DFT results

La2ZnO4 (space group Pnma, orthorhombic) | an optimally tuned hybrid (PBE-based) | tuned fraction of short-range exact exchange 24.8 % | Wannier spread Ω of the orbital used for tuning 1.62 Å²
Mn3Sn(PO4)4 (space group Pm, monoclinic) | r2SCAN+U | average volume per atom 12.0 Å^3/atom
MgCdSi2P4 (space group I-4, tetragonal) | r2SCAN+rVV10 | compression modulus 83 GPa
Zr6MnBi2 (space group P-62m, hexagonal) | r2SCAN, from the optical spectrum | intraband plasma frequency 1.98 eV